{"formula": "Y3NTe3", "sg": "P21/c", "xc": "HSE06 + spin-orbit coupling", "relaxation-time-normalized electrical conductivity of the undoped crystal along its most conductive axis at 900 K [×10¹⁸ per Ω m s]": 0.00038, "relaxation-time-normalized conductivity at 900 K (undoped, second-highest principal value) [×10¹⁸ per Ω m s]": 0.00023, "undoped electrical conductivity over relaxation time along the third principal axis at 900 K [×10¹⁸ per Ω m s]": 0.00017}
{"formula": "CdC6O4Cl2·3H2O", "sg": "C2/c", "xc": "r2SCAN + spin-orbit coupling", "remark": "The undoped crystal's own electrons and holes change the coefficient by 10 μV/K or more up to 10¹⁸ per cm³ at 900 K, and the second set's often at heavier doping and lower temperature too. Those values hang on the gap, and on giving electrons and holes the same relaxation time. r2SCAN usually makes a gap too narrow. HSE06 gives these bands a gap of 2.11 eV; The holes are so heavy that they may hop rather than move in bands, which the calculation assumes", "relaxation-time-normalized electrical conductivity of the undoped crystal along its most conductive axis at 900 K [×10¹⁸ per Ω m s]": 0.0023, "relaxation-time-normalized conductivity at 900 K (undoped, second-highest principal value) [×10¹⁸ per Ω m s]": 0.0012, "undoped electrical conductivity over relaxation time along the third principal axis at 900 K [×10¹⁸ per Ω m s]": 0.0011}